Simulation summary

compound & case & method & remark & result \\
\hline
amorphous HfO2 with 6.7×10¹⁴ OH/cm² & reaction [C4H9N]H* + Hf(NMe2)4 → [C4H9N]Hf(NMe2)3* + HNMe2 (Hf(NMe2)4 = tetrakis(dimethylamido)hafnium) at a full inhibitor layer of butylamine (bound by BuNH2 + OH* → C4H10N* + H2O; 4.2 per nm²), lateral cell area 1.19 nm², under 10 Pa of gas & transition-state theory on HSE06-D3(BJ)//r2SCAN+rVV10 & not checked against measurements; one patch of a glass that a learned potential made; with estimated vibrations & log₁₀ of the net reaction rate per surface site (s⁻¹) at 150 °C, side reactions ignored -30.8; log₁₀ of the net reaction rate per surface site (s⁻¹) at 250 °C, side reactions ignored -26.4; log₁₀ of the net reaction rate per surface site (s⁻¹) at 350 °C, side reactions ignored -23.4 \\
amorphous SiO2 with 4.1 OH per nm² & reaction OH* + Hhfac → hfac* + H2O (Hhfac = hexafluoroacetylacetone (enol)), 1.45 nm² cell, gas at 10 Pa & transition-state theory on rev-vdW-DF2//r2SCAN+rVV10 & this method missed its lab check on sticking probabilities; one patch of a glass that a learned potential made; the slab has a lower form & log₁₀ of the net reaction rate per surface site (s⁻¹) at 150 °C, side reactions ignored -8.2; log₁₀ of the net reaction rate per surface site (s⁻¹) at 250 °C, side reactions ignored -7.3; log₁₀ of the net reaction rate per surface site (s⁻¹) at 350 °C, side reactions ignored -6.7; log₁₀ of the net reaction rate per surface site (s⁻¹) at 450 °C, side reactions ignored -6.2 \\
amorphous Si3N4 film surface with NH2 and NH site densities of 4.3 and 4.3 nm⁻², respectively & reaction N-H* + Hf(NMe2)4 → N-Hf(NMe2)3* + HNMe2 (Hf(NMe2)4 = tetrakis(dimethylamido)hafnium) at a full inhibitor layer of dichlorodimethylsilane (bound by SiMe2Cl2 + H* → SiC2H6Cl* + HCl; 2.6 per nm²), less one molecule per cell,, lateral cell area 1.16 nm², under 10 Pa of gas & transition-state theory on ωB97M-V//r2SCAN+rVV10 & not checked against measurements; its edge-sharing tetrahedra may be unusually reactive; one patch of a glass that a learned potential made; the slab has a lower form; with estimated vibrations & log₁₀ of the net reaction rate per surface site (s⁻¹) at 150 °C, side reactions ignored -5.5; log₁₀ of the net reaction rate per surface site (s⁻¹) at 250 °C, side reactions ignored -5.6; log₁₀ of the net reaction rate per surface site (s⁻¹) at 350 °C, side reactions ignored -5.7 \\
amorphous InGaZnO4 with 6.9×10¹⁴ OH/cm² & reaction C4H9S* + H* → BuSH at a full inhibitor layer of butanethiol (bound by BuSH + OH* → C4H9S* + H2O; 5.2 per nm²), lateral cell area: 1.16 nm² & transition-state theory on rev-vdW-DF2//r2SCAN+rVV10 & r2SCAN+rVV10 missed its lab check on layers' densities and losses; one patch of a glass that a learned potential made; the loss may only thin the layer; the slab has a lower form & log₁₀ of the net reaction rate per surface site (s⁻¹) at 150 °C, side reactions ignored -1.7; log₁₀ of the net reaction rate per surface site (s⁻¹) at 250 °C, side reactions ignored 2.0; log₁₀ of the net reaction rate per surface site (s⁻¹) at 350 °C, side reactions ignored 4.4; log₁₀ of the net reaction rate per surface site (s⁻¹) at 450 °C, side reactions ignored 5.8 \\
amorphous WO3 with an OH density of 4.1 nm⁻², as a model of native W oxide & reaction O-H* + HfCl4 → O-HfCl3* + HCl at a full inhibitor layer of (dimethylamino)trimethylsilane (bound by SiMe3(NMe2) + H* → SiC3H9* + C2H7N; 2.7 per nm²), less one molecule per cell,, lateral cell area 1.46 nm², under 10 Pa of gas & transition-state theory on HSE06-D3(BJ)//r2SCAN+rVV10 & not checked against measurements; from a constrained structure, not a true saddle; one patch of a glass that a learned potential made; with estimated vibrations & log₁₀ of the net reaction rate per surface site (s⁻¹) at 150 °C, side reactions ignored -9.6; log₁₀ of the net reaction rate per surface site (s⁻¹) at 250 °C, side reactions ignored -7.1; log₁₀ of the net reaction rate per surface site (s⁻¹) at 350 °C, side reactions ignored -6.1 \\
bare W(110) slab & reaction SiMe2(C2H4CF3)(NMe2) → SiC6H13NF3* + CH3* (SiMe2(C2H4CF3)(NMe2) = (dimethylamino)dimethyl(3,3,3-trifluoropropyl)silane), lateral cell area 1.13 nm², under 10 Pa of gas & transition-state theory on optB88-vdW//r2SCAN+rVV10 & r2SCAN+rVV10 missed its lab check on sticking probabilities; with estimated vibrations & log₁₀ of the net reaction rate per surface site (s⁻¹) at 150 °C, side reactions ignored -0.2; log₁₀ of the net reaction rate per surface site (s⁻¹) at 250 °C, side reactions ignored -0.9; log₁₀ of the net reaction rate per surface site (s⁻¹) at 350 °C, side reactions ignored -1.3; log₁₀ of the net reaction rate per surface site (s⁻¹) at 450 °C, side reactions ignored -1.6 \\
bare Ru(0001) slab & reaction RuO4 → RuO3* + O* at a full inhibitor layer of pivalic acid (bound by tBuCOOH → C5H9O2* + ½ H2; 3.8 per nm²), lateral cell area 1.57 nm², under 10 Pa of gas & transition-state theory on r2SCAN+rVV10 & not checked against measurements; from a constrained structure, not a true saddle; the inhibitors move aside, over an unknown barrier; with estimated vibrations & log₁₀ of the net reaction rate per surface site (s⁻¹) at 150 °C, side reactions ignored 4.3; log₁₀ of the net reaction rate per surface site (s⁻¹) at 250 °C, side reactions ignored 4.3; log₁₀ of the net reaction rate per surface site (s⁻¹) at 350 °C, side reactions ignored 4.2 \\
amorphous Ta2O5 with 4.7×10¹⁴ OH/cm² & reaction MoCl5 → MoCl4* + Cl* at a full inhibitor layer of ethanol (bound by EtOH + OH* → C2H5O* + H2O; 4.7 per nm²), lateral cell area 1.27 nm², under 10 Pa of gas & transition-state theory on HSE06-D3(BJ)//r2SCAN+rVV10 & not checked against measurements; an unconfirmed saddle; in the adsorbed product the ligand only bridges to the surface; one patch of a glass that a learned potential made; the product can fall back, so it assumes a further step that takes 1 s; the slab has a lower form; with estimated vibrations & log₁₀ of the net reaction rate per surface site (s⁻¹) at 250 °C, side reactions ignored -11.0; log₁₀ of the net reaction rate per surface site (s⁻¹) at 400 °C, side reactions ignored -11.5; log₁₀ of the net reaction rate per surface site (s⁻¹) at 550 °C, side reactions ignored -11.7 \\
pristine TiN(100) & reaction Ru(EtCp)2 → C14H17Ru* + H* (by C-H scission, on the surface's metal atoms; Ru(EtCp)2 = bis(ethylcyclopentadienyl)ruthenium) at a full inhibitor layer of bis(dimethylamino)dimethylsilane (bound by SiMe2(NMe2)2 → SiC4H12N* + C2H6N*; 1.1 per nm²), lateral cell area 1.78 nm², under 10 Pa of gas & transition-state theory on optB88-vdW//r2SCAN+rVV10 & not checked against measurements; assumes that the H is carried off; from a constrained structure, not a true saddle; other bonds change too; with estimated vibrations & log₁₀ of the net reaction rate per surface site (s⁻¹) at 150 °C, side reactions ignored -9.1; log₁₀ of the net reaction rate per surface site (s⁻¹) at 250 °C, side reactions ignored -7.5; log₁₀ of the net reaction rate per surface site (s⁻¹) at 350 °C, side reactions ignored -6.4 \\
bare Mo(110) slab & reaction [C2H5S]* + Mo(CO)6 → [C2H5S]Mo(CO)5* + CO at a full inhibitor layer of ethanethiol (bound by EtSH → C2H5S* + ½ H2; 5.9 per nm²), less one molecule per cell,, lateral cell area 1.54 nm², under 10 Pa of gas & transition-state theory on r2SCAN+rVV10 & not checked against measurements; from a constrained structure, not a true saddle; the separated products may be too high; with estimated vibrations & log₁₀ of the net reaction rate per surface site (s⁻¹) at 150 °C, side reactions ignored -10.1; log₁₀ of the net reaction rate per surface site (s⁻¹) at 250 °C, side reactions ignored -8.6; log₁₀ of the net reaction rate per surface site (s⁻¹) at 350 °C, side reactions ignored -7.5 \\
amorphous Al2O3 with 7.2×10¹⁴ OH/cm² & reaction O-H* + SiH3Cl → O-SiH2Cl* + H2, lateral cell area 1.11 nm², under 10 Pa of gas & transition-state theory on r2SCAN+rVV10 & this method missed its lab check on sticking probabilities; a higher saddle may lie on the way; includes a surface proton's move; one patch of a glass that a learned potential made; other bonds change too; the slab has a lower form; with estimated vibrations & log₁₀ of the net reaction rate per surface site (s⁻¹) at 150 °C, side reactions ignored -0.8; log₁₀ of the net reaction rate per surface site (s⁻¹) at 250 °C, side reactions ignored -0.7; log₁₀ of the net reaction rate per surface site (s⁻¹) at 350 °C, side reactions ignored -0.6; log₁₀ of the net reaction rate per surface site (s⁻¹) at 450 °C, side reactions ignored -0.5 \\
hydroxylated monoclinic ZrO2(-111) with 4.5 bridging OH nm⁻² & reaction O-H* + MoO2Cl2 → O-MoO2Cl* + HCl at a full inhibitor layer of (dimethylamino)trimethylsilane (bound by SiMe3(NMe2) + H* → SiC3H9* + C2H7N; 3.0 per nm²), lateral cell area 1.33 nm², under 10 Pa of gas & transition-state theory on rev-vdW-DF2//r2SCAN+rVV10 & not checked against measurements; from a constrained structure, not a true saddle; the top may be a constrained point on the way into the layer; with estimated vibrations & log₁₀ of the net reaction rate per surface site (s⁻¹) at 250 °C, side reactions ignored -12.4; log₁₀ of the net reaction rate per surface site (s⁻¹) at 400 °C, side reactions ignored -9.9; log₁₀ of the net reaction rate per surface site (s⁻¹) at 550 °C, side reactions ignored -8.3 \\